| Compound | Symmetry | Theory | RPA exfoliation energy [meV/Å²] |
|---|---|---|---|
| yttrium oxybromide (YOBr) | R-3m | the RPA on parting layers (on PBEsol's orbitals, with r²SCAN+rVV10's spacing and relaxation) | 8.2 |